Within rev-vdW-DF2, trigonal Mo<sub>3</sub>TiS<sub>2</sub>Te<sub>6</sub> in P3m1 is found to have a ΔH<sub>f</sub> of -0.5 eV atom⁻¹.